DFT results

| compound | symmetry | case | method | remark | work function [eV] |
|---|---|---|---|---|---|
| hexagonal Ti2Si(11-20) surface | P63/mmc, no. 194 | thickness t = 8.8 Å | PBEsol | doubtful | 4.3 |
| purple plague (Al2Au) | - | (311) face, thickness t = 16.3 Å | r²SCAN+SOC | - | 4.7 |
| rhombohedral Bi2PtSe(11-20) surface | R-3m, no. 166 | thickness t = 7.9 Å | r²SCAN+SOC | - | 4.4 |
| WPt8 | I4/mmm | (001) surface, 7.8 Å film | r²SCAN | - | 5.5 |
| LaY2In6 | P6/mmm | (10-10) surface, 22.1 Å film | r²SCAN | - | 4.1 |
| hexagonal Rh5W(10-10) surface | P-62m, no. 189 | thickness t = 4.1 Å | HSE06 | - | 3.9 |
| orthorhombic CuPd3Fe(001) surface | Cmcm, no. 63 | thickness t = 7.7 Å | LDA | - | 5.2 |
| orthorhombic MnHf3N(110) surface | Cmcm, no. 63 | thickness t = 9.3 Å | PBEsol | - | 3.5 |